Calculated properties

| formula | space group | functional | net magnetization [Bohr magnetons per atom] |
|---|---|---|---|
| Cu₃AsSe₄ | Pmn2₁ | r2SCAN+rVV10 | 0.00 |